1. luzonite-type Ga0.75Al0.25As, C interstitial (C_{i}), chemically ordered alloy: DD-RSH-CAM (remark: a lower state may be missing; this method missed its lab check on levels) full width at half maximum of the emission band at 300 K for hole capture at charge -1 0.34 eV
2. Mg3CdTe4 [P-43m], Ti on Mg's site, an ordered alloy: DFT-HSE06 (remark: this method missed its lab check on levels) emission FWHM at 300 K for electron capture in charge state +1 0.31 eV